Computed values

[transition-state theory on HSE06-D3(BJ)//r2SCAN+rVV10 with a ωB97M-V cluster correction] SiO₂(101) (α-cristobalite, 4.9 single silanols/nm²), reaction O-AlEt2* + H2O2 → O-AlEt(OOH)* + C2H6 (co-reactant's ligand exchange; following O-H* + AlEt3 → O-AlEt2* + C2H6; the grafted Al is bonded to one O and one OH of the surface), simulation cell of area 1.63 nm² (remark: r2SCAN+rVV10 missed its lab check on barriers): log10 of the rate constant of crossing the barrier in s⁻¹ (from the adsorbed state, 300 °C) = 5.2, log10 of the rate constant of crossing the barrier in s⁻¹ (from the adsorbed state, 400 °C) = 6.3
[transition-state theory on HSE06-D3(BJ)//r2SCAN+rVV10] hexacoordinate site on the (100) face of ScF₃, ligand transfer F* + BCl3 → Cl* + BFCl2, which hands Cl to a top Sc atom (originally bonded to 6 F), cell area 1.62 nm² (remark: r2SCAN+rVV10 missed its lab check on barriers; the products lie above the transition state): log10 of the rate constant of crossing the barrier in s⁻¹ (from the adsorbed state, 150 °C) = 9.0, log10 of the rate constant of crossing the barrier in s⁻¹ (from the adsorbed state, 250 °C) = 9.8, log10 of the rate constant of crossing the barrier in s⁻¹ (from the adsorbed state, 350 °C) = 10.3
[transition-state theory on r2SCAN+rVV10] otherwise H-covered Si(110), reaction CH3* + H* → CH4(g) (recombinative desorption) at two top atoms that face each other across a trough (Si-CH3 and Si-H), 1.25 nm² cell (remark: this method missed its lab check on barriers): log10 of the rate constant of crossing the barrier in s⁻¹ (from the start of the path, 400 °C) = -8.3, log10 of the rate constant of crossing the barrier in s⁻¹ (from the start of the path, 600 °C) = -3.3, log10 of the rate constant of crossing the barrier in s⁻¹ (from the start of the path, 800 °C) = -0.2, log10 of the rate constant of crossing the barrier in s⁻¹ (from the start of the path, 1000 °C) = 1.9
[transition-state theory on r2SCAN+rVV10] otherwise H-covered InN(0001), reaction Ga(C2H5)3(g) + NH2* → NH(Ga(C2H5)2)* + C2H6(g) (exchange with a surface group; the two bonds swap partners) at a surface In atom, H on three top atoms in four, a neighbouring In bears H, 1.30 nm² cell (remark: not checked against measurements; a higher saddle may lie on the way; a lower path may exist; the saddle covers only a later part of the step; the surface rearranged as it relaxed): log10 of the rate constant of crossing the barrier in s⁻¹ (from the start of the path, 400 °C) = 0.8, log10 of the rate constant of crossing the barrier in s⁻¹ (from the start of the path, 550 °C) = 3.0, log10 of the rate constant of crossing the barrier in s⁻¹ (from the start of the path, 700 °C) = 4.6
[transition-state theory on rev-vdW-DF2//r2SCAN+rVV10] cubic (zinc-blende) ZnS(110) with one H₂S per top Zn, 1/3 dissociated as SH + H, etch step *Zn + *SH + HF(g) + H2O(g) → *Zn-F + H2O(g) + H2S(g) (HF turning SH into H2S, with H2O as the proton's relay), cell area 1.22 nm² (remark: not checked against measurements; a lower path may exist; the products lie above the transition state; the reference surface relaxed to a lower form): log10 of the rate constant of crossing the barrier in s⁻¹ (from the adsorbed state, 25 °C) = -4.1, log10 of the rate constant of crossing the barrier in s⁻¹ (from the adsorbed state, 250 °C) = 2.7, log10 of the rate constant of crossing the barrier in s⁻¹ (from the adsorbed state, 600 °C) = 6.3
[transition-state theory on HSE06-D3(BJ)//r2SCAN+rVV10 with a ωB97M-V cluster correction] β-Si₃N₄(101̄0) with 4.5 × 10¹⁴ NH₂/cm² and 4.5 × 10¹⁴ NH/cm², etch step (*N)3Si(NH2) + HCl(g) → (*N)2SiCl(NH2) + *NH (HCl breaking the Si-N back bond), in-plane cell area of 1.32 nm² (remark: r2SCAN+rVV10 missed its lab check on barriers; a higher saddle may lie on the way; a proton is already shared or passed in the adsorbed state; the saddle covers only a later part of the step): log10 of the rate constant of crossing the barrier in s⁻¹ (from the adsorbed state, 25 °C) = -26.1, log10 of the rate constant of crossing the barrier in s⁻¹ (from the adsorbed state, 250 °C) = -9.5, log10 of the rate constant of crossing the barrier in s⁻¹ (from the adsorbed state, 600 °C) = -0.6
[transition-state theory on rev-vdW-DF2//r2SCAN+rVV10] hydroxylated m-HfO₂(001) surface with 7.6 nm⁻² of bridging OH, reaction O-H* + O-SiH(NMe2)2* → (O)2SiH(NMe2)* + HNMe2 (later ligand exchange; following O-H* + SiH(NMe2)3 → O-SiH(NMe2)2* + HNMe2; the grafted Si is bonded to one O of the surface), simulation cell of area 1.06 nm² (remark: r2SCAN+rVV10 missed its lab check on barriers; a higher saddle may lie on the way; a lower path may exist; the products lie above the transition state): log10 of the rate constant of crossing the barrier in s⁻¹ (100 °C) = 1.3, log10 of the rate constant of crossing the barrier in s⁻¹ (200 °C) = 3.7, log10 of the rate constant of crossing the barrier in s⁻¹ (300 °C) = 5.2, log10 of the rate constant of crossing the barrier in s⁻¹ (400 °C) = 6.3
[transition-state theory on r2SCAN+rVV10] dimerized Ge(100)-(2×1) with one OH at the same end of every dimer in the row and one H at the opposite end, etch step (*Ge)2(*GeH)Ge(OH) + H2O(g) + H2O(g) → (*Ge)(*GeH)Ge(OH)2 + *GeH + H2O(g) (H2O breaking the Ge-Ge back bond, with a second H2O as the proton's relay), the Ge atom with initial neighbours O 1.80 Å, Ge 2.44 Å, Ge 2.45 Å, Ge 2.52 Å, cleaving its 2.45 Å bond, 1.28 nm² slab cell (remark: this method missed its lab check on barriers): log10 of the rate constant of crossing the barrier in s⁻¹ (from the adsorbed state, 25 °C) = -18.4, log10 of the rate constant of crossing the barrier in s⁻¹ (from the adsorbed state, 250 °C) = -5.6, log10 of the rate constant of crossing the barrier in s⁻¹ (from the adsorbed state, 600 °C) = 1.2
[transition-state theory on RPBE//r2SCAN+rVV10] amorphous Al2O3 with 7.2 OH per nm², reaction O-H* + AlMe3 → O-AlMe2* + CH4 (first ligand exchange), 1.11 nm² cell (remark: r2SCAN+rVV10 missed its lab check on barriers; one patch of a glass that a learned potential made): log10 of the rate constant of crossing the barrier in s⁻¹ (from the adsorbed state, 100 °C) = 8.7, log10 of the rate constant of crossing the barrier in s⁻¹ (from the adsorbed state, 200 °C) = 9.6, log10 of the rate constant of crossing the barrier in s⁻¹ (from the adsorbed state, 300 °C) = 10.1, log10 of the rate constant of crossing the barrier in s⁻¹ (from the adsorbed state, 400 °C) = 10.5
[transition-state theory on r2SCAN+rVV10] bare Co(0001), reaction TiCl4 → TiCl3* + Cl* (dissociative adsorption), 0.84 nm² cell (remark: this method missed its lab check on barriers): log10 of the rate constant of crossing the barrier in s⁻¹ (from the adsorbed state, 100 °C) = 10.2, log10 of the rate constant of crossing the barrier in s⁻¹ (from the adsorbed state, 200 °C) = 10.8, log10 of the rate constant of crossing the barrier in s⁻¹ (from the adsorbed state, 300 °C) = 11.1, log10 of the rate constant of crossing the barrier in s⁻¹ (from the adsorbed state, 400 °C) = 11.4
[transition-state theory on RPBE//r2SCAN+rVV10] CoCl₂ (101̄4) with one CoCl₂ unit added, ligand transfer Cl* + H(Me2amd) → Me2amd* + HCl (Me2amd = N,N'-dimethylacetamidinate), which hands Me2amd to the added Co atom (originally bonded to 4 Cl), cell area 1.49 nm² (remark: r2SCAN+rVV10 missed its lab check on barriers): log10 of the rate constant of crossing the barrier in s⁻¹ (from the adsorbed state, 150 °C) = -2.1, log10 of the rate constant of crossing the barrier in s⁻¹ (from the adsorbed state, 250 °C) = 1.0, log10 of the rate constant of crossing the barrier in s⁻¹ (from the adsorbed state, 350 °C) = 3.2
[transition-state theory on r2SCAN+rVV10] InP(110) clean surface, reaction MeOH → OMe* + H* (dissociative adsorption), surface supercell of 1.47 nm² (remark: this method missed its lab check on barriers): log10 of the rate constant of crossing the barrier in s⁻¹ (from the adsorbed state, 400 °C) = 3.1
[transition-state theory on r2SCAN+rVV10] OH-terminated anatase TiO₂(001) with 4.7 terminal OH groups per nm², reaction O-H* + AlMe2(OiPr) → O-AlMe(OiPr)* + CH4 (first ligand exchange), surface supercell of 1.28 nm² (remark: this method missed its lab check on barriers; a barrierless path may exist): log10 of the rate constant of crossing the barrier in s⁻¹ (from the adsorbed state, 100 °C) = 4.0, log10 of the rate constant of crossing the barrier in s⁻¹ (from the adsorbed state, 200 °C) = 5.8, log10 of the rate constant of crossing the barrier in s⁻¹ (from the adsorbed state, 300 °C) = 7.0, log10 of the rate constant of crossing the barrier in s⁻¹ (from the adsorbed state, 400 °C) = 7.8
[transition-state theory on r2SCAN+rVV10] clean a-InGaZnO₄ slab, reaction SiH(NMe2)3 → SiH(NMe2)2* + NMe2* (dissociative adsorption), simulation cell of area 1.16 nm² (remark: this method missed its lab check on barriers; a higher saddle may lie on the way; one patch of a glass that a learned potential made): log10 of the rate constant of crossing the barrier in s⁻¹ (from the adsorbed state, 100 °C) = -4.0, log10 of the rate constant of crossing the barrier in s⁻¹ (from the adsorbed state, 200 °C) = -0.5, log10 of the rate constant of crossing the barrier in s⁻¹ (from the adsorbed state, 300 °C) = 1.8, log10 of the rate constant of crossing the barrier in s⁻¹ (from the adsorbed state, 400 °C) = 3.4
[transition-state theory on HSE06-D3(BJ)//r2SCAN+rVV10] hydroxylated rutile SnO2(110), with 4.7 terminal OH and 4.7 bridging OH per nm², reaction O-ZnMe* + H2O → O-Zn(OH)* + CH4 (co-reactant's ligand exchange; following O-H* + ZnMe2 → O-ZnMe* + CH4; the grafted Zn is bonded to one O and one OH of the surface), 1.29 nm² cell (remark: r2SCAN+rVV10 missed its lab check on barriers; sensitive to the slab's thickness): log10 of the rate constant of crossing the barrier in s⁻¹ (from the adsorbed state, 300 °C) = 3.1, log10 of the rate constant of crossing the barrier in s⁻¹ (from the adsorbed state, 400 °C) = 4.5
[transition-state theory on HSE06-D3(BJ)//r2SCAN+rVV10 with a ωB97M-V cluster correction] (2×1)-reconstructed Si(001) slab with the remaining surface sites capped by H atoms, reaction Ga(CH3)2* + H* → GaCH3* + CH4(g) (elimination from an adsorbed fragment; the group's CH3 leaves with the other site's H) at the two atoms of one dimer (Ge-Ga(CH3)2 and Ge-H), simulation cell of area 2.36 nm² (remark: not checked against measurements): log10 of the rate constant of crossing the barrier in s⁻¹ (400 °C) = -3.1, log10 of the rate constant of crossing the barrier in s⁻¹ (600 °C) = 0.5, log10 of the rate constant of crossing the barrier in s⁻¹ (800 °C) = 2.7, log10 of the rate constant of crossing the barrier in s⁻¹ (1000 °C) = 4.3
[transition-state theory on rev-vdW-DF2//r2SCAN+rVV10] H-covered GaN(0001̄) surface, reaction AlCH3(g) + H* → AlH(CH3)* (insertion in a surface bond) at a surface N atom, H-covered to 0.75 monolayer, 1.05 nm² periodic surface cell (remark: not checked against measurements): log10 of the rate constant of crossing the barrier in s⁻¹ (from the adsorbed state, 700 °C) = 9.7, log10 of the rate constant of crossing the barrier in s⁻¹ (from the adsorbed state, 900 °C) = 10.4, log10 of the rate constant of crossing the barrier in s⁻¹ (from the adsorbed state, 1100 °C) = 10.9
[transition-state theory on ωB97M-V//r2SCAN+rVV10] clean wurtzite ZnO(101̄0) surface, ligand transfer O* + POCl3 → O-POCl2* + Cl*, which hands Cl to a top Zn atom (originally bonded to 3 O), cell area 1.34 nm² (remark: not checked against measurements): log10 of the rate constant of crossing the barrier in s⁻¹ (from the adsorbed state, 150 °C) = 9.7, log10 of the rate constant of crossing the barrier in s⁻¹ (from the adsorbed state, 250 °C) = 10.2, log10 of the rate constant of crossing the barrier in s⁻¹ (from the adsorbed state, 350 °C) = 10.4
[transition-state theory on rev-vdW-DF2//r2SCAN+rVV10] otherwise unpassivated AlN(101̄0) surface, reaction H2O(g) + H* → OH* + H2(g) (exchange with a surface group; the molecule's H atom bonds to the surface group's H atom, and the rest of the molecule stays on the surface) at a surface Al atom, surface supercell of 1.23 nm² (remark: not checked against measurements): log10 of the rate constant of crossing the barrier in s⁻¹ (from the adsorbed state, 1100 °C) = 11.9, log10 of the rate constant of crossing the barrier in s⁻¹ (from the adsorbed state, 1350 °C) = 12.2, log10 of the rate constant of crossing the barrier in s⁻¹ (from the adsorbed state, 1600 °C) = 12.4
[transition-state theory on rev-vdW-DF2//r2SCAN+rVV10] Ni(111) with 4.8×10¹⁴ Cl/cm² on its terrace, etch step *NiCl + *Cl → NiCl2(g) (the Ni is an adatom, and takes Cl from the terrace), cell area 0.83 nm² (remark: not checked against measurements; another form of the site takes a further ligand with no barrier; the products lie above the transition state; the saddle may be that of another motion): log10 of the rate constant of crossing the barrier in s⁻¹ (25 °C) = 10.4, log10 of the rate constant of crossing the barrier in s⁻¹ (250 °C) = 11.4, log10 of the rate constant of crossing the barrier in s⁻¹ (600 °C) = 11.8
[transition-state theory on ωB97M-V//r2SCAN+rVV10] bare MgO(100), reaction AlMe3 → AlMe2* + Me* (dissociative adsorption), 1.41 nm² cell (remark: r2SCAN+rVV10 missed its lab check on barriers): log10 of the rate constant of crossing the barrier in s⁻¹ (from the adsorbed state, 100 °C) = -14.3, log10 of the rate constant of crossing the barrier in s⁻¹ (from the adsorbed state, 200 °C) = -8.5, log10 of the rate constant of crossing the barrier in s⁻¹ (from the adsorbed state, 300 °C) = -4.6, log10 of the rate constant of crossing the barrier in s⁻¹ (from the adsorbed state, 400 °C) = -1.9
[transition-state theory on r2SCAN+rVV10] LaF3(0001), ligand transfer F* + Al(C2H5)3 → C2H5* + AlF(C2H5)2, which hands C2H5 to a top La atom (originally bonded to 9 F), 1.33 nm² cell (remark: this method missed its lab check on barriers; a higher saddle may lie on the way; a lower path may exist; the products lie above the transition state): log10 of the rate constant of crossing the barrier in s⁻¹ (from the adsorbed state, 150 °C) = -6.2, log10 of the rate constant of crossing the barrier in s⁻¹ (from the adsorbed state, 250 °C) = -2.7, log10 of the rate constant of crossing the barrier in s⁻¹ (from the adsorbed state, 350 °C) = -0.2
[transition-state theory on RPBE//r2SCAN+rVV10] Ru(101̄0) with 1.1×10¹⁴ F/cm² on its terrace, etch step *Ru + *F → RuF(g) (the Ru is an adatom, and takes F from the terrace), cell area 0.92 nm² (remark: not checked against measurements; its electronic state is in doubt; r2SCAN+rVV10's magnetism here may be an artefact; the products lie above the transition state; the saddle may be that of another motion): log10 of the rate constant of crossing the barrier in s⁻¹ (25 °C) = 10.5, log10 of the rate constant of crossing the barrier in s⁻¹ (250 °C) = 11.4, log10 of the rate constant of crossing the barrier in s⁻¹ (600 °C) = 11.9
[transition-state theory on RPBE//r2SCAN+rVV10] clean rutile-type GeO₂(110), etch step *OH + *OH → *O + H2O(g) (H2O forming from OH and a neighbouring OH; once the site has reacted with 2 HF), in-plane cell area of 1.07 nm² (remark: not checked against measurements; sensitive to the slab's thickness; the initial surface may have a lower form; the products lie above the transition state): log10 of the rate constant of crossing the barrier in s⁻¹ (25 °C) = -16.9, log10 of the rate constant of crossing the barrier in s⁻¹ (250 °C) = -3.8, log10 of the rate constant of crossing the barrier in s⁻¹ (600 °C) = 3.2